Calculated properties

ordered Mg0.125Zn0.875Se in F-43m, #216, Be(Mg), an ordered alloy
functional: DD-RSH-CAM
r_min(Be–Se), charge state q = 0: 2.26 Å
beryllium displacement from the lattice site in the 0 charge state: 0.01 Å